* MgZn2In2Se6 (P1, no. 1), +2% biaxial (100) strain at constant perpendicular cell length: HSE06 calculated bandgap energy 1.89 eV